Computed values

HfVAl (Cmcm, #63); r2SCAN; calculated band gap 0.0 eV
Tl3Mg2SbTe6 (C2/m, #12); r2SCAN+rVV10; plasma frequency 2.70 eV; rms Fermi velocity 4.03 ×10⁵ m/s; resistivity times mean free path 29.4 ×10⁻¹⁶ Ω m²; lowest plasma frequency 2.48 eV; highest plasma frequency 3.06 eV; resistivity times mean free path along best axis 22.8 ×10⁻¹⁶ Ω m²
Sc2FeGe2 (C2/m, #12); r2SCAN; mean Bader charge (Sc) 1.51 e; mean Bader charge (Fe) -0.33 e; mean Bader charge (Ge) -1.35 e
Nb6VAu (Cmmm); r2SCAN; net moment 0.1 μB per atom
Y6As5F (C2/m); r2SCAN; electrons per atom (filled shells, F 2p) 5.7; band centre from the Fermi level (filled shells, F 2p) -7.08 eV
BaAg4In2 (I4/mcm); r2SCAN; wavelength (dip in reflectance) 650 nm; reflectance (dip in reflectance) 51 %
YAg(SO4)2 (P2_1/m, #11); r2SCAN; energy of formation -1.9 eV per atom
MgZr3 (Pmmn, #59); r2SCAN; field gradient Vzz (Mg) -0.47 ×10²¹ V/m²; field gradient's asymmetry (Mg) 0.11; quadrupole coupling size (Mg) 2.25 MHz; highest NQR line (Mg) 0.674 MHz
MnAl6 (Cmcm); r2SCAN; bulk modulus 91 GPa
C5H9N2O4P (P2_1, #4); r2SCAN+rVV10; mean electron mass 8.90 electron masses
KCd4As3 (R-3m, #166); r2SCAN+rVV10; interband ε2 (3 eV) 17; interband ε2 (5 eV) 7.2
SrSc2Pt2 (I4/mmm, #139); r2SCAN; resistivity times mean free path along worst axis 26.9 ×10⁻¹⁶ Ω m²
C9H10HoNO9 (P-1, #2); r2SCAN+rVV10 (remark: 4f levels left out); energy above hull 114 meV/atom; density 2.51 g/cm³
SrMoO4 (C2/m); r2SCAN; electron density of states mass 2.1 m_e; effective density of conduction states at 300 K 7.6e+19 per cm³; distance to the next conduction band 0.16 eV; hole mass 20 m_e; hole density of states mass 14 m_e; effective density of valence states at 300 K 1.4e+21 per cm³
Pd2Au3Al2 (C2/m, #12); r2SCAN; volume 16 Å³ per atom
PuReB2 (Pnma); r2SCAN; mean Bader basin volume (Pu) 17.2 Å³; mean Bader basin volume (Re) 16.3 Å³; mean Bader basin volume (B) 8.7 Å³
Y3MnIn3Ge2 (P-62m, #189); r2SCAN; bulk modulus 76 GPa
Cs2KLaCl6 (P21/c); r2SCAN+rVV10; electrons per atom (filled shells, Cs 5p) 6.0; band centre from the valence band top (filled shells, Cs 5p) -5.60 eV; electrons per atom (filled shells, K 3p) 6.0; band centre from the valence band top (filled shells, K 3p) -10.59 eV; electrons per atom (filled shells, La 5d) 1.6; electrons per atom (filled shells, La 4f) 0.2
ScZnGa2 (Cmcm); r2SCAN; energy of formation -0.4 eV per atom
Pd2PtBi4 (C2/m, #12); r2SCAN+rVV10; colour CIELAB (L*) 86; colour CIELAB (a*) 0.00; colour CIELAB (b*) 6; colour CIELAB (C*) 6
K2Hg2(SO3)Cl4 (P2_1/m, #11); r2SCAN; gap slope with pressure -44.5 meV/GPa; calculated gap slope with log volume 0.97 eV; calculated least direct gap slope with log volume 0.77 eV; hydrostatic bulk modulus 21.9 GPa
C15H10Cl3NO2 (P-1, #2); r2SCAN+rVV10; hole mass (along a) 10 m_e
Rb2K3AtO6 (C2/m); r2SCAN; energy of formation -1.3 eV per atom
Cu2MgSbSe4 (I-42m, #121); r2SCAN+rVV10; band centre from the Fermi level (filled shells, Se 4p) -3.70 eV